Calculated properties

When KSrHgBi (space group F4̄3m) is calculated with PBEsol, the C44 is 19.63 GPa, the isotropic Poisson ratio (VRH) is 0.218, the vL (polycrystal) is 2.729 km/s, the S-wave velocity of the polycrystalline material is 1.638 km/s and the θD from the mean sound velocity is 168.2 K.
We ran PBEsol on SrRuP (space group P4/nmm) (remark: without LO-TO splitting) and found that its highest optical phonon frequency at Γ is 370 1/cm.
When WAlO₄ (space group C2/m) (+2% biaxial strain in the (001) plane) is calculated with r2SCAN, the lowest zone-centre optic mode frequency (negative when imaginary) is 146.6 1/cm.
We ran PET-MAD-S 1.6 (machine-learned potential) on Ba6Sr2MgCa3 (space group Imm2) (+1.5% uniaxial strain along [100], other dimensions held) and found that its strain energy Es is 0.739 meV atom⁻¹ and its tension-positive uniaxial stress is 0.307 GPa.